When GeNiO6Sc2 in No. 146 is calculated with r2SCAN+U, the enthalpy of formation is -2.76 eV per atom. When the Ba-Pt-Bi compound BaPtBi in No. 187 is calculated with r2SCAN+rVV10, the enthalpy of formation is -0.86 eV per atom. When the Ti-Nb-Bi compound Ti4NbBi4 in No. 87 is calculated with r2SCAN, the enthalpy of formation is -0.24 eV per atom. When the Mn-Ga compound MnGa in No. 139 is calculated with r2SCAN, the enthalpy of formation is -0.12 eV per atom.